ωB97M-V/C-PCM//B3LYP-D4 with no outer waters and a literature proton hydration energy gives the aqueous equilibrium [ZrCl2(OH)2(H2O)2] + Cl⁻ + H⁺ ⇌ [ZrCl3(OH)(H2O)2] + H2O (remark: not checked against measurements, and ωB97M-V/SMD's mean absolute error on binding constants is 8.1 log units) a log10(Keq) at T = 25 °C of -0.2. DLPNO-CCSD(T)/CBS//B3LYP-D4 plus ωB97M-V/SMD solvation with no outer waters and a literature proton hydration energy gives [VO₂(OH)₂]⁻(aq) + Cl⁻(aq) + H⁺(aq) ⇌ [VO₂Cl(OH)]⁻(aq) + H₂O (remark: not checked against measurements, and ωB97M-V/SMD's mean absolute error on binding constants is 8.1 log units; a large T1 diagnostic) a log10(Keq) at T = 25 °C of 11.9. r2SCAN-D4/SMD//B3LYP-D4 with 12 explicit outer waters predicts that the reaction [Ta(SO₄)(OH)₃(H₂O)₂] + HSO₄⁻ + H⁺ ⇌ [Ta(SO₄)₂(OH)(H₂O)₃] + H₂O in aqueous solution (ligand, in any protonation state: sulfate) (remark: not checked against measurements, and ωB97M-V/SMD's mean absolute error on binding constants is 1.8 log units) has a log10(Keq) at T = 25 °C of -5.6. LC-ωPBE-D3(BJ)/SMD//B3LYP-D4 with no outer waters gives the complexation of aqueous [MoO(OH)₃(H₂O)] by NH₂OH to form [MoO(NH₂OH)(OH)₃] with loss of H₂O (ligand, in any protonation state: hydroxylamine) (remark: not checked against measurements, and ωB97M-V/SMD's mean absolute error on binding constants is 8.1 log units) a log10(Keq) at T = 25 °C of 6.8. r2SCAN-D4/SMD//B3LYP-D4 with no outer waters gives the aqueous equilibrium [WO3(OH)]⁻ + C6H8O7 ⇌ [WO2(C6H6O7)(OH)]⁻ + H2O (ligand, in any protonation state: citrate) (remark: not checked against measurements, and ωB97M-V/SMD's mean absolute error on binding constants is 8.1 log units) a log10(Keq) at T = 25 °C of 9.0. LC-ωPBE-D3(BJ)/SMD//B3LYP-D4 with no outer waters predicts that the complexation of aqueous [Sn(OH)₄(H₂O)₂] by C₂H₄O₂ to form [Sn(C₂H₃O₂)(OH)₃(H₂O)₂] with loss of H₂O (ligand, in any protonation state: acetate) (remark: not checked against measurements, and ωB97M-V/SMD's mean absolute error on binding constants is 8.1 log units) has a log10(Keq) at T = 25 °C of 2.2. LC-ωPBE-D3(BJ)/SMD//B3LYP-D4 with no outer waters gives the complexation of aqueous [TaO(OH)₃(H₂O)₂] by C₃H₇NO₂ to form [TaO(C₃H₇NO₂)(OH)₃(H₂O)] with loss of H₂O (ligand, in any protonation state: L-alaninate) (remark: not checked against measurements, and ωB97M-V/SMD's mean absolute error on binding constants is 8.1 log units) a log10(Keq) at T = 25 °C of 4.1. r2SCAN-D4/SMD//B3LYP-D4 with no outer waters predicts that the complexation of aqueous [Ta(O₂)(OH)₃(H₂O)₂] by H₂O₂ to form [Ta(O₂)₂(OH)(H₂O)₃] with loss of H₂O (ligand, in any protonation state: peroxide) (remark: not checked against measurements, and ωB97M-V/SMD's mean absolute error on binding constants is 8.1 log units) has a log10(Keq) at T = 25 °C of 0.7. DLPNO-CCSD(T)/CBS//B3LYP-D4 plus ωB97M-V/SMD solvation with no outer waters and a literature proton hydration energy predicts that the aqueous equilibrium [Ti(OH)4(H2O)2] + Br⁻ + H⁺ ⇌ [TiBr(OH)3(H2O)2] + H2O (remark: not checked against measurements, and ωB97M-V/SMD's mean absolute error on binding constants is 8.1 log units) has a log10(Keq) at T = 25 °C of 9.0. ωB97M-V/SMD//B3LYP-D4 with no outer waters gives the reaction [SiO(OH)₃]⁻ + C₆H₈O₇ ⇌ [Si(C₆H₆O₇)(OH)₃]⁻ + H₂O in aqueous solution (ligand, in any protonation state: citrate) (remark: not checked against measurements, and ωB97M-V/SMD's mean absolute error on binding constants is 8.1 log units) a log10(Keq) at T = 25 °C of 10.5 and a standard Gibbs energy of reaction (ΔrG°) at 25 °C of -60.1 kJ/mol. ωB97M-V/C-PCM//B3LYP-D4 with no outer waters gives the complexation of aqueous [Ta(H₃SiO₄)(OH)₄(H₂O)] by H₄SiO₄ to form [Ta(H₃SiO₄)₂(OH)₃(H₂O)] with loss of H₂O (ligand, in any protonation state: silicate) (remark: not checked against measurements, and ωB97M-V/SMD's mean absolute error on binding constants is 8.1 log units) a log10(Keq) at T = 25 °C of 2.1. ωB97M-V/C-PCM//B3LYP-D4 with no outer waters and a literature proton hydration energy gives the reaction [TaO(OH)₃(H₂O)₂] + CH₃O₃S⁻ + H⁺ ⇌ [Ta(CH₃O₃S)(OH)₄(H₂O)] + H₂O in aqueous solution (ligand, in any protonation state: methanesulfonate) (remark: not checked against measurements, and ωB97M-V/SMD's mean absolute error on binding constants is 8.1 log units) a log10(Keq) at T = 25 °C of 7.0. ωB97M-V/SMD//B3LYP-D4 with no outer waters predicts that the aqueous equilibrium [RuOF4(HF)] + HF ⇌ [RuF6(H2O)] (remark: not checked against measurements, and ωB97M-V/SMD's mean absolute error on binding constants is 8.1 log units) has a log10(Keq) at T = 25 °C of -27.2 and a standard Gibbs energy of reaction (ΔrG°) at 25 °C of 155.3 kJ/mol. DLPNO-CCSD(T)/CBS//B3LYP-D4 plus ωB97M-V/SMD solvation with no outer waters predicts that the reaction [MoO₂F₃(H₂O)]⁻ + HF ⇌ [MoOF₄(OH)]⁻ + H₂O in aqueous solution (remark: not checked against measurements, and ωB97M-V/SMD's mean absolute error on binding constants is 8.1 log units) has a log10(Keq) at T = 25 °C of -7.8. ωB97M-V/SMD//B3LYP-D4 with 12 explicit outer waters plus a DLPNO-CCSD(T) correction found without them gives the aqueous equilibrium [SiO(OH)3]⁻ + C2H5NO2 ⇌ [Si(C2H4NO2)(OH)4]⁻ (ligand, in any protonation state: glycinate) (remark: not checked against measurements, and ωB97M-V/SMD's mean absolute error on binding constants is 1.8 log units) a log10(Keq) at T = 25 °C of -7.4. PBE0-D3(BJ)/SMD//B3LYP-D4 with no outer waters gives the aqueous equilibrium [SbF4(OH)2]⁻ + HF ⇌ [SbF5(OH)]⁻ + H2O (remark: not checked against measurements, and ωB97M-V/SMD's mean absolute error on binding constants is 8.1 log units) a log10(Keq) at T = 25 °C of 4.5. DLPNO-CCSD(T)/CBS//B3LYP-D4 plus ωB97M-V/SMD solvation with no outer waters gives the complexation of aqueous [Si(C₂H₄NO₂)(OH)₃] by C₂H₅NO₂ to form [Si(C₂H₄NO₂)₂(OH)₂] with loss of H₂O (ligand, in any protonation state: glycinate) (remark: not checked against measurements, and ωB97M-V/SMD's mean absolute error on binding constants is 8.1 log units) a log10(Keq) at T = 25 °C of 1.2. ωB97M-V/SMD//B3LYP-D4 with 12 explicit outer waters plus a DLPNO-CCSD(T) correction found without them predicts that the aqueous equilibrium [TaO(OH)3(H2O)2] + C3H7NO3 ⇌ [Ta(C3H6NO3)(OH)4] + 2 H2O (ligand, in any protonation state: L-serinate) (remark: not checked against measurements, and ωB97M-V/SMD's mean absolute error on binding constants is 1.8 log units) has a log10(Keq) at T = 25 °C of -2.3. PBE0-D3(BJ)/SMD//B3LYP-D4 with 12 explicit outer waters gives the complexation of aqueous [BF₂(OH)(H₂O)] by HF to form [BF₃(H₂O)] with loss of H₂O (remark: not checked against measurements, and ωB97M-V/SMD's mean absolute error on binding constants is 1.8 log units) a log10(Keq) at T = 25 °C of 1.9. ωB97M-V/SMD//B3LYP-D4 with 12 explicit outer waters plus a DLPNO-CCSD(T) correction found without them gives the complexation of aqueous [TaF(OH)₄(H₂O)] by HF to form [TaF₂(OH)₃(H₂O)] with loss of H₂O (remark: not checked against measurements, and ωB97M-V/SMD's mean absolute error on binding constants is 1.8 log units) a log10(Keq) at T = 25 °C of 5.2. LC-ωPBE-D3(BJ)/SMD//B3LYP-D4 with no outer waters predicts that the aqueous equilibrium [SiO2(OH)2]²⁻ + C2H2O4 ⇌ [Si(C2O4)(OH)4]²⁻ (ligand, in any protonation state: oxalate) (remark: not checked against measurements, and ωB97M-V/SMD's mean absolute error on binding constants is 8.1 log units) has a log10(Keq) at T = 25 °C of 22.4. DLPNO-CCSD(T)/CBS//B3LYP-D4 plus ωB97M-V/SMD solvation with no outer waters and a literature proton hydration energy predicts that the aqueous equilibrium [TiO(H2O)5]²⁺ + NO3⁻ + H⁺ ⇌ [Ti(NO3)(OH)(H2O)4]²⁺ + H2O (ligand, in any protonation state: nitrate) (remark: not checked against measurements, and ωB97M-V/SMD's mean absolute error on binding constants is 8.1 log units) has a log10(Keq) at T = 25 °C of -12.7. DLPNO-CCSD(T)/CBS//B3LYP-D4 plus ωB97M-V/SMD solvation with no outer waters predicts that the aqueous equilibrium [B(OH)4]⁻ + H4SiO4 ⇌ [B(H3SiO4)(OH)3]⁻ + H2O (ligand, in any protonation state: silicate) (remark: not checked against measurements, and ωB97M-V/SMD's mean absolute error on binding constants is 8.1 log units) has a log10(Keq) at T = 25 °C of 2.2. ωB97M-V/SMD//B3LYP-D4 with 12 explicit outer waters predicts that the aqueous equilibrium [TiO(OH)4]²⁻ + HF ⇌ [TiOF(OH)3]²⁻ + H2O (remark: not checked against measurements, and ωB97M-V/SMD's mean absolute error on binding constants is 1.8 log units) has a log10(Keq) at T = 25 °C of 8.8 and a standard Gibbs energy of reaction (ΔrG°) at 25 °C of -50.3 kJ/mol.